Simulation summary

[PET-OMat, on slabs that it relaxed and DFT didn't] orthorhombic barium disilicate (BaSi2O5) (space group Pmn21), face: (0 1 0): weighted surface energy of the Wulff shape (slabs relaxed by MLIP only) = 0.75 J m⁻², Wulff area fraction of the predominant crystal form, from slabs optimized solely with a machine-learned interatomic potential = 49 %, equilibrium morphology flatness (slabs optimized with a machine-learning force field alone) = 2.19, equilibrium crystal shape (ECS) elongation from MLIP-only slab relaxations = 1.03, Wulff particle sphericity Ψ (slabs relaxed by MLFF only) = 0.81, {010} area fraction of the Wulff shape (slabs relaxed by MLIP only) = 49 %
[r²SCAN] Cu3Au-type PbPt3, (221) surface plane: surface energy σ = 1.15 J m⁻²
[r²SCAN] Co2P (space group Pnma): ρ = 7.75 g/cm3, energy relative to competing phases = 50 meV per atom, cohesive energy of the solid = 4.69 eV per atom, density of states at the Fermi energy = 0.26 per eV per atom; vs experimental value: density 7.55 g/cm³ (theoretical density)
[PBE] O3-TiNaO2 (space group R-3m): formation energy = -2.44 eV per atom
[r²SCAN] trigonal W6Zr2Sc (space group P-3m1): net magnetization = 0.00 μ_B/atom
[r²SCAN+rVV10] trigonal NbIO6 (space group P312), (0001) surface plane: VBM depth below vacuum (semi-local functional) = 9.98 eV, electron affinity at the semilocal level = 8.03 eV
[VASP (PBEsol with hybrid band edges)] magnesium-doped GaP with a dopant concentration of 10^18.3 cm⁻³, grown at 900 °C with anion share 0.6 and a hydrogen partial pressure of 10^0 bar: log₁₀(p/cm⁻³) = 18.15, acceptor depth = 0.0392 eV, compensating charge density (log10 of the value in cm⁻³) = 17.01, chemical-potential supersaturation = 0.105 eV
[r²SCAN] orthorhombic PtMgSi (space group Pnma), (101) surface plane: electron work function = 3.60 eV